{"compound": "Ni3Ca2O8", "space_group": "C2/m", "method": "DFT (r2SCAN)", "lattice thermal conductivity along the most conductive direction at 300 K (BTE, r2SCAN) [W/m·K]": 23.15}
{"compound": "Ti3ScN4", "space_group": "R-3m", "system": "spin-orbit: if heavy", "method": "linear response in r2SCAN", "λ_ep": 0.61}
{"compound": "Cu3YSe3", "space_group": "R-3", "method": "DFT (r2SCAN)", "ε_inf": 9.83, "frequency of the softest optical mode at the Brillouin-zone center [cm^-1]": 52, "highest Γ-point phonon frequency including LO–TO splitting [cm^-1]": 229, "mean polar phonon frequency [cm^-1]": 137}
{"compound": "Nb8V", "space_group": "I4/mmm", "method": "DFT (r2SCAN)", "CIELAB a* − b*": 0.3}
{"compound": "Mn6RuRh", "space_group": "P4/mmm", "system": "(201) surface", "method": "DFT (r2SCAN)", "specific surface energy [J m-2]": 1.88}
{"compound": "Rh3W", "space_group": "P63/mmc", "method": "DFT (r2SCAN)", "shear modulus [GPa]": 148, "Young's modulus (Y) [GPa]": 383}
{"compound": "AcRh2Sn2", "space_group": "P4/nmm", "system": "(103) surface", "method": "DFT (r2SCAN)", "work function Φ [eV]": 3.90}
{"compound": "GaSiO3", "space_group": "P-31m", "method": "r2SCAN0", "calculated VBM–CBM gap [eV]": 6.67}
{"compound": "AgZn2InS4", "space_group": "I-42m", "method": "DFT (r2SCAN)", "electronic dielectric permittivity ε_el (r2SCAN meta-GGA)": 6.00}
{"compound": "hexagonal Pd2Ge", "space_group": "P-62m", "system": "(30-32) facet", "method": "r2SCAN+rVV10", "work function Φ [eV]": 4.72}
{"compound": "Hf5B6", "space_group": "Cmmm", "method": "DFT (r2SCAN)", "formation energy [eV per atom]": -0.86}
{"compound": "ScIn", "space_group": "P4/mmm", "method": "DFT (r2SCAN)", "formation energy [eV per atom]": -0.56}
{"compound": "GdNpTe4", "space_group": "Imm2", "method": "DFT (r2SCAN)", "bulk modulus K [GPa]": 46}
{"compound": "Zn2CaO3", "space_group": "Cmc21", "method": "DFT (r2SCAN)", "r2SCAN full-QHA average linear CTE at 300 K [×10⁻⁶ K⁻¹]": 4.9, "fraction of the positive contribution to thermal expansion canceled by modes with negative Grüneisen parameters at 300 K (r2SCAN) [%]": 21, "lowest linear thermal expansion coefficient in any direction at 300 K (r2SCAN) [×10⁻⁶ K⁻¹]": -2.1, "maximum directional CTE α_max (r2SCAN, 300 K) [×10⁻⁶ K⁻¹]": 15.4, "minimum axial CTE at 300 K (r2SCAN) [×10⁻⁶ K⁻¹]": -2.1}
{"compound": "NbTiB4", "space_group": "Immm", "method": "DFT (r2SCAN)", "bulk modulus K [GPa]": 280}
{"compound": "NbNaS2", "space_group": "P63/mmc", "method": "hybrid DFT (HSE06)", "calculated VBM–CBM gap [eV]": 1.14}